| Compound | Space group | Case | Method | Result |
|---|---|---|---|---|
| ZnMnSnO4 | P4122 | - | r2SCAN+U | theoretical density 5.97 g/cm^3; energy above the lowest-energy combination of other phases 11 meV/atom |
| Ba2Sc2O5 | Pbam | - | r2SCAN with the gap of HSE06, with independent particles | film k at 365 nm 0.00; n_film(365 nm) 2.09 |
| tetragonal Zr3BiTe | #129 | - | r2SCAN+rVV10 | theoretical density 7.94 g/cm^3; energy above the lowest-energy combination of other phases 142 meV/atom; E_coh 5.15 eV atom⁻¹; electronic density of states at the Fermi level N(EF) 0.64 per eV per atom |
| triclinic Gd3CuO6 | #2 | gap: HSE06, wavelength: 589, thickness: 30 | r2SCAN+U with independent particles and HSE06's gap | difference in optical absorption threshold between polarizations 0.08 eV; abs. coeff. (589 nm) 0.00 per μm; theoretical maximum solar cell efficiency for a film 30 nm thick 5.7 %; high-frequency dielectric constant ε∞ in the independent-particle approximation 5.13 |
| Sc2Ni2Cu | Immm | - | r2SCAN+rVV10 | formation enthalpy -0.40 eV atom⁻¹ |
| monoclinic Mg2ZnTe3 | #9 | - | r2SCANh | static dielectric constant ε0 8.1 |
| orthorhombic SiSe | #53 | - | r2SCAN+rVV10 | theoretical density 3.35 g/cm^3; energy above the lowest-energy combination of other phases 66 meV/atom; E_coh 4.07 eV atom⁻¹ |
| Sc2AgSi2 | P4/mbm | - | r2SCAN+rVV10 | magnetic moment 0.00 μB per atom |